Simulation summary

crystal  case  functional  result
Si(100)-(2×1) passivated with one H per dimer atom (two per dimer)  etch step (*Si)2(*SiH)SiH + H2O(g) + H2O(g) → (*Si)2(*SiH)Si(OH) + H2(g) + H2O(g) (H2O replacing H, with a second H2O as the proton's relay), 1.18 nm² cell  r²SCAN+rVV10  r(Si-O) at the TS, bond formed 1.78 Å; r(O-H) at the TS, bond formed 1.11 Å; H-H distance at the transition state (a bond that the reaction forms) 1.23 Å; O-H interatomic distance at the saddle point, shorter of two bonds the reaction breaks 1.09 Å; O–H distance at the saddle point, longer of two bonds broken by the reaction 1.35 Å; Si-H separation at the saddle point (bond broken in the reaction) 1.68 Å
α-cristobalite SiO2(101) with 4.9 Si-CH3 per nm²  etch step (*O)3Si(CH3) + H2O(g) → (*O)3Si(OH) + CH4(g) (H2O replacing CH3), 1.63 nm² cell  r²SCAN+rVV10  Si-O distance at the transition state (a bond that the reaction forms) 1.87 Å; C-H distance at the transition state (a bond that the reaction forms) 1.32 Å; scissile O–H bond length in the transition structure 1.27 Å; scissile Si–C bond length in the transition structure 2.18 Å; lower-bound value of the transition structure's imaginary frequency 1088 cm^-1